First-principles data

With DFT-r2SCAN, we obtain for orthorhombic inverse perovskite Ca3SiO(001) (space group Pnma, #62) a valence band maximum below the vacuum level of 1.9 eV. Calculations on Ca2H2Te(103) (space group I4/mmm, #139) with DFT-r2SCAN yield a valence band maximum below the vacuum level of 3.8 eV. Calculations on BaAg2GeTe4(100) (space group I222, #23) with r²SCAN+rVV10 yield a valence band maximum below the vacuum level of 5.0 eV. Calculations on Ga4BiSb3(11-20) (space group R3m, #160) with DFT-r2SCAN yield a valence band maximum below the vacuum level of 4.5 eV. With DFT-r2SCAN, we obtain for RbSnBi(110) (space group C222_1, #20) a valence band maximum below the vacuum level of 4.0 eV. Calculations on MgGa2SiAs4(102) (space group I-42m, #121) with r²SCAN+rVV10 yield a valence band maximum below the vacuum level of 5.3 eV. With DFT-r2SCAN, we obtain for BaSnIr2O6(0001) (space group R-3, #148) a valence band maximum below the vacuum level of 1.2 eV. Calculations on the (0001) surface of CaTiTeO6 (space group P312) with DFT-r2SCAN yield a valence band maximum below the vacuum level of 5.7 eV. Calculations on the (010) surface of NaPrSnSe3 (space group Imm2) with r²SCAN+rVV10 (remark: 4f levels left out) yield a valence band maximum below the vacuum level of 4.7 eV. Calculations on CsLaTe2(10-14) (space group R-3m, #166) with r²SCAN+rVV10 yield a valence band maximum below the vacuum level of 4.6 eV. Calculations on Nb2VO4(010) (space group Pnnm, #58) with r²SCAN+U yield a valence band maximum below the vacuum level of 2.8 eV. Calculations on HgZn2S3(010) (space group Fdd2, #43) with DFT-r2SCAN yield a valence band maximum below the vacuum level of 6.1 eV.